Calculated properties

* BaI₈Na₆ (space group Fm-3m): r2SCAN+rVV10 formation enthalpy -1.56 eV/atom
* CdCl₆NiRb₂ (space group R-3m): r2SCAN+U+rVV10 formation enthalpy -1.64 eV/atom
* ThNbC2 (space group Pnma): DFT-r2SCAN formation enthalpy -0.55 eV/atom
* Cu₂Gd₂O₂STe (space group P4mm): DFT-r2SCAN formation enthalpy -2.09 eV/atom